Computed values

formula  space group  system  method  remark  surface energy [J/m²]
rock salt TiN(110)  -  d_slab = 6.0 Å  MEAM (force field)  -  3.22
GaAlP2  P3m1  (11-20) surface, 7.8 Å film  LAK  doubtful: it includes the strain energy of another functional's geometry  0.90
ScInN2  P4/mmm  (110) surface, 11.5 Å film  PBEsol  doubtful: it includes the strain energy of another functional's geometry  1.11
CuNi(110)  P4/mmm, tetragonal  d_slab = 7.0 Å  PBE  doubtful: it includes the strain energy of another functional's geometry  1.82
matlockite-type SrFBr(100)  -  d_slab = 6.3 Å  PBEsol  -  0.53
SrCu2Sb2(100)  P4/nmm, tetragonal  d_slab = 4.6 Å  vdW-DF  -  0.60
hcp Tc(10-10)  -  d_slab = 7.1 Å  rev-vdW-DF2  doubtful: it includes the strain energy of another functional's geometry  2.89
HfZrCN(11-20)  R3m, rhombohedral  d_slab = 8.2 Å  r2SCAN  doubtful: it includes the strain energy of another functional's geometry  3.26